Calculated properties

crystal	theory	remark	result
tetragonal TiAl3(001) grown on triclinic Mg2V2O7(001)	r2SCAN+rVV10	this method failed a lab check: work of separation	ideal work of separation (W_sep) 1.77 J/m²
orthorhombic CuSbS2(001) grown on cubic SrZrO3(100)	r2SCAN+rVV10	-	ideal work of separation (W_sep) 0.78 J/m²; minimum atom–atom distance between film and substrate 1.96 Å; interfacial dipole shift 1.10 eV